Calculated properties

compound; space group; case; functional; remark; total spin magnetic moment of the cell [μB]; maximum spin magnetic moment on a single atom [μB]
Na2NiSnO4; P2/m; neutral Na-on-Ni antisite, 32-atom cell; AK13; -; 5; 1.462
two-layer pseudowollastonite (monocalcium silicate); -; copper substitutional on calcium (site 2 of 2), on 1 of 6 sublattice sites; DFT (PBEsol); -; 1; 0.640
K2Li3Br5; No. 12; neutral bromine vacancy (site 3 of 3), supercell of 30 atoms; DFT (PBEsol); doubtful: the moment doesn't fit the electron count, so bands are partly filled on this k-mesh; 0.750; 0.024
Ca4Bi6O13; No. 6; potassium substitutional on calcium, on 1 of 8 sublattice sites; r2SCAN+D4; -; 1; 0.227